Computed values

Calculations on the gas-phase reaction [FeCl2]2 → 2 FeCl2 with r²SCAN-D4//PBE0-D3(BJ) (remark: a ground state's spin is unsure) yield a ΔH_298K of dissociation of 155.0 kJ/mol.